Computed values

Crystal, Symmetry, Method, Remark, net magnetization [μB per atom]
Sr2AuSb, Fm-3m, r2SCAN meta-GGA, -, 0.0
Tb2O2ICl, P4mm, optB86b-vdW, 4f moments left out, 0.0
cubic HfRh, "Pm-3m, #221", r2SCAN meta-GGA, -, 0.0
tetragonal TlLa2MnS5, "I4/mcm, #140", r2SCAN meta-GGA, -, 0.4
orthorhombic Y2NiSi2, "Amm2, #38", r2SCAN meta-GGA, -, 0.1
monoclinic S7O, "Cc, #9", r²SCAN+D4, -, 0.0
tetragonal YOI, "P4/nmm, #129", r2SCAN meta-GGA, -, 0.0
CsLiMoO4, F-43m, r2SCAN meta-GGA, -, 0.0
cubic IrSI, "F-43m, #216", r²SCAN+D3, -, 0.0
cubic Sr2CuTaO6, "Fm-3m, #225", DFT (PBE), -, 0.0
Ti2CO, Fd-3m, r2SCAN meta-GGA, -, 0.0
hexagonal TiFe6Ge6, "P6/mmm, #191", r2SCAN meta-GGA, -, 0.0
BaCdAs, Cmcm, r2SCAN meta-GGA, -, 0.0
tetragonal NaPbBrF2, "I4mm, #107", r²SCAN+rVV10, -, 0.0
cubic SrMn2H6, "Fd-3m, #227", r2SCAN meta-GGA, -, 0.6
Cs12Ag2S5, Imm2, DFT (PBE), -, 0.0